Compound	Symmetry	Method	Result
trigonal Sn(OH)Br	P31, #144	r2SCAN+rVV10	enthalpy of formation -1.03 eV atom⁻¹
trigonal Ni3SnO5	P3, #143	r2SCAN+U+rVV10	volume per atom 10.3 Å³ per atom
monoclinic Cu2SnPS4F	P21/c, #14	r2SCAN+rVV10	net magnetization 0.00 Bohr magnetons per atom
monoclinic InSbO3	P21, #4	r2SCAN+rVV10	net magnetization 0.00 Bohr magnetons per atom